1. zinc-blende ZnSe, vacant Se site (Va$_\text{Se}$), charge 0, atom: Se with 4 Zn at 2.38 to 2.48 Å, 4.0 Å from the defect: HSE06 ΔSCF on r²SCAN geometries (remark: such values missed their lab check, which had only other elements) Se 3d core-level binding energy shift from the defect-free crystal 0.18 eV
2. molybdenite (MoS$_{2}$) (P6$_{3}$/mmc, no. 194), Se–Se complex (Se$_\text{S}$–Se$_\text{S}$), 2H polytype, at the measured lattice, charge 0, atom: Se with 3 Mo at 2.51 Å and 6 S at 3.19 Å, part of the defect: HSE06 ΔSCF on r²SCAN geometries (remark: such values missed their lab check, which had only other elements) Se 3d core-level binding energy shift relative to substitutional Se on the S site in charge state 0 -0.02 eV